First-principles data

PBEsol run on diffusion of the interstitial H along the Σ13 (510)[001] symmetric tilt grain boundary in diamond-cubic Si, charge 0 (remark: not checked against measurements) finished: segregation energy relative to the same defect in bulk Si (negative = favorable) = -0.55 eV